- Ni5GeTe2 in I4/mmm, #139: r²SCAN+rVV10 (remark: the magnetic order is undecided) net spin moment 0.00 Bohr magnetons per atom
- AlTe2 in R-3m, #166: r²SCAN+rVV10 atomic volume 32.3 Å³ per atom